Simulation summary

When cubic zinc-blende AlN with 4.17% of the cations substituted by Zn and 2.08% by V (stress-free, one quasi-random Al45Zn2VN48 cell) is calculated with r2SCAN (remark: not checked against measurements), the relative energy with respect to the wurtzite phase is 54.5 meV per formula unit.

We ran LDA on B1-phase AlN with B occupying 20.8% of cation sites (stress-free, one quasi-random Al38B10N48 cell) (remark: the same calculation in r2SCAN+rVV10 missed its lab check) and found that its relative energy with respect to the wurtzite phase is 402.4 meV per formula unit.

We ran r2SCAN on Al0.67Sc0.33N, layered hexagonal, buckling suppressed by constraint, In dopant on 8.33% of cation sites (stress-free, one quasi-random Al28Sc16In4N48 cell) (remark: not checked against measurements) and found that its relative energy with respect to the wurtzite phase is 108.9 meV per formula unit.

We ran LDA on B1-phase Al0.83Sc0.17N with Gd occupying 4.17% of cation sites (stress-free, one quasi-random Al38Sc8Gd2N48 cell) (remark: the same calculation in r2SCAN+rVV10 missed its lab check) and found that its relative energy with respect to the wurtzite phase is 163.7 meV per formula unit.

When rs-AlN doped with 18.8 cat.% Ca and compensated by V_N on 6.25% of the N sites (stress-free, one quasi-random Al39Ca9N45 cell) is calculated with r2SCAN (remark: the same calculation in r2SCAN+rVV10 missed its lab check), the relative energy with respect to the wurtzite phase is 288.7 meV per formula unit.

When layered hexagonal (held flat) Al0.83Sc0.17N with Ga on 50% of the cation sites (stress-free, one quasi-random Ga24Al16Sc8N48 cell) is calculated with HSE06 on r2SCAN+rVV10 geometries (remark: not checked against measurements), the relative energy with respect to the wurtzite phase is 287.9 meV per formula unit.

When rs-GaN doped with 6.25 cat.% Ca and compensated by V_N on 2.08% of the N sites (stress-free, one quasi-random Ga45Ca3N47 cell) is calculated with r2SCAN+rVV10 (remark: this method missed its lab check), the relative energy with respect to the wurtzite phase is 715.7 meV per formula unit.

When Ga-doped zinc-blende Al0.83Sc0.17N (33.3% of cations replaced) (stress-free, one quasi-random Al24Ga16Sc8N48 cell) is calculated with LDA (remark: not checked against measurements), the relative energy with respect to the wurtzite phase is 52.3 meV per formula unit.

We ran PBEsol on B1-phase Al0.83Sc0.17N with Lu occupying 8.33% of cation sites (stress-free, one quasi-random Al36Sc8Lu4N48 cell) (remark: the same calculation in r2SCAN+rVV10 missed its lab check) and found that its relative energy with respect to the wurtzite phase is 121.0 meV per formula unit.

When B-doped zinc-blende AlN (25% of cations replaced) (stress-free, one quasi-random Al36B12N48 cell) is calculated with LDA (remark: not checked against measurements), the relative energy with respect to the wurtzite phase is 64.6 meV per formula unit.

When Hf-doped zinc-blende Al0.67Sc0.33N (6.25% of cation sites) with 2.08% compensating cation vacancies (stress-free, one quasi-random Al28Sc16Hf3N48 cell) is calculated with r2SCAN (remark: not checked against measurements), the relative energy with respect to the wurtzite phase is 140.4 meV per formula unit.

We ran r2SCAN+rVV10 on cubic zinc-blende AlN with 4.17% of the cations substituted by Ca and 4.17% by Ti (stress-free, one quasi-random Al44Ca2Ti2N48 cell) (remark: not checked against measurements) and found that its relative energy with respect to the wurtzite phase is 69.0 meV per formula unit.